{"formula": "tetragonal Co4InSn2Sb", "sg": "I4/mmm, no. 139", "case": "lattice fixed to that of Ag4InSn2Sb", "xc": "HSE06", "net magnetic moment μ [μB per atom]": 0.94}
{"formula": "TiRh4Al5", "sg": "P4/mmm", "xc": "PET-OMAD-S (machine-learned potential)", "formation energy from the elements [eV/atom]": -0.94}